When an O atom (bonded to 1 In and 3 Zn; 2.93 Å from the defect) at interstitial H (charge -1; as a hydroxyl; nearest metals Zn at 2.7 Å, In at 2.7 Å, Zn at 2.8 Å, Zn at 3.1 Å and Zn at 3.1 Å) in amorphous InZnO_x (In/Zn = 1/2) is calculated with LAK on r2SCAN geometries (remark: such values missed their lab check; a learned potential made the glass; it may ionize in a larger cell; metals trap two of the electrons, and in HSE06 such forms are almost never as stable as charge +1; includes a lasting rearrangement of the glass), the ¹⁷O quadrupolar coupling constant C_Q is 1.86 MHz.

We ran HSE06 on r2SCAN geometries on an O atom (bonded to 4 In; 3.09 Å from the defect) at an O vacancy holding one H (charge +1; as H on metal; the missing O was bonded to 2 In and 2 Zn; nearest metals Zn at 1.7 Å, In at 2.0 Å, In at 2.6 Å, Zn at 2.8 Å and Zn at 3.0 Å) in amorphous multicomponent oxide with In, Ga and Zn cations in a mole ratio of 5:1:6 (remark: such values missed their lab check; a learned potential made the glass; the sign means little, as η is near 1) and found that its ¹⁷O quadrupolar coupling constant C_Q is -2.10 MHz.

We ran LAK on r2SCAN geometries on an O atom (bonded to 4 Zn at 1.83 to 2.02 Å) in amorphous GaZnO_x (Ga/Zn = 1/5) (melt-quench model no. 7, without defects) (remark: such values missed their lab check; a learned potential made the glass; the sign means little, as η is near 1) and found that its ¹⁷O quadrupolar coupling constant C_Q is 1.66 MHz.

We ran HSE06 on r2SCAN geometries on an O atom (bonded to 3 In and 1 Zn; 2.99 Å from the defect) at interstitial H (charge -1; as H on metal; nearest metals In at 1.8 Å, Zn at 1.9 Å, Ga at 2.7 Å, Zn at 2.8 Å and In at 3.6 Å) in amorphous In-Ga-Zn oxide (In:Ga:Zn = 2:1:2) (remark: such values missed their lab check; a learned potential made the glass; usually not the lowest form at this charge; includes a lasting rearrangement of the glass) and found that its ¹⁷O quadrupolar coupling constant C_Q is 4.65 MHz.

When an O atom (bonded to 2 In and 2 Zn at 1.96 to 2.47 Å) in amorphous InZnO_x (In/Zn = 1/3) (melt-quench model no. 7, without defects) is calculated with LAK on r2SCAN geometries (remark: such values missed their lab check; a learned potential made the glass; the sign means little, as η is near 1), the ¹⁷O quadrupolar coupling constant C_Q is 1.55 MHz.

We ran r²SCAN on an O atom (bonded to 3 Ga; 3.62 Å from the defect) at an O vacancy with one H 2.4 Å away (charge -1; as H on metal; the missing O was bonded to 4 Ga; the metals nearest to the vacant site are Ga at 1.2 Å, Ga at 1.5 Å, Ga at 3.2 Å, Ga at 3.4 Å and Ga at 3.4 Å) in amorphous Ga2O3 (remark: such values missed their lab check; a learned potential made the glass; metals trap two of the electrons) and found that its ¹⁷O quadrupolar coupling constant C_Q is 4.33 MHz and its quadrupole asymmetry parameter η is 0.43.

We ran LAK on r2SCAN geometries on an O atom (bonded to 2 In and 2 Zn; 2.83 Å from the defect) at an O vacancy (charge +2; the missing O was bonded to 2 In and 1 Zn; nearest metals Zn at 2.3 Å, In at 2.3 Å, In at 2.8 Å, In at 3.1 Å and In at 3.2 Å) in amorphous multicomponent oxide with In, Ga and Zn cations in a mole ratio of 2:1:3 (remark: such values missed their lab check; a learned potential made the glass) and found that its ¹⁷O quadrupolar coupling constant C_Q is 3.93 MHz.

When an O atom (bonded to 2 Ga and 1 Zn at 1.84 to 1.93 Å) in amorphous GaZnO_x (Ga/Zn = 2/1) (melt-quench model no. 8, without defects) is calculated with LAK on r2SCAN geometries (remark: such values missed their lab check; a learned potential made the glass), the ¹⁷O quadrupolar coupling constant C_Q is 4.88 MHz.

When an O atom (bonded to 2 Ga and 1 Zn at 1.85 to 2.00 Å) (the lower in coupling of 2 such) in amorphous GaZnO_x (Ga/Zn = 5/1) (melt-quench model no. 7, without defects) is calculated with LAK on r2SCAN geometries (remark: such values missed their lab check; a learned potential made the glass), the ¹⁷O quadrupolar coupling constant C_Q is 4.84 MHz.

We ran HSE06 on r2SCAN geometries on an O atom (bonded to 2 In and 1 Zn; 2.96 Å from the defect) at an O vacancy holding one H (charge +1; as H on metal; the missing O was bonded to 3 In and 1 Zn; nearest metals In at 2.1 Å, In at 2.2 Å, Zn at 2.6 Å, In at 2.7 Å and Zn at 2.9 Å) in amorphous multicomponent oxide with In, Ga and Zn cations in a mole ratio of 3:1:1 (remark: such values missed their lab check; a learned potential made the glass) and found that its ¹⁷O quadrupolar coupling constant C_Q is 4.67 MHz.

When an O atom (bonded to 2 In and 1 Ga; 2.97 Å from the defect) at an O vacancy holding two H (charge +2; as one H on metal and a hydroxyl; the missing O was bonded to 2 In and 1 Ga; nearest metals Ga at 1.9 Å, In at 2.2 Å, In at 2.2 Å, In at 3.4 Å and In at 3.7 Å) in amorphous In-Ga oxide (In:Ga = 2:1) is calculated with LAK on r2SCAN geometries (remark: such values missed their lab check; a learned potential made the glass), the ¹⁷O quadrupolar coupling constant C_Q is -5.96 MHz.

We ran r²SCAN on an O atom (bonded to 2 In, 1 Ga and 1 Zn; 2.59 Å from the defect) at an O vacancy (charge +2; the missing O was bonded to 2 Ga and 1 Zn; nearest metals Zn at 2.1 Å, Ga at 2.4 Å, Zn at 2.9 Å, Ga at 2.9 Å and In at 3.1 Å) in amorphous InGaZnO4 (remark: such values missed their lab check; a learned potential made the glass) and found that its ¹⁷O quadrupolar coupling constant C_Q is -2.20 MHz and its quadrupole asymmetry parameter η is 0.13.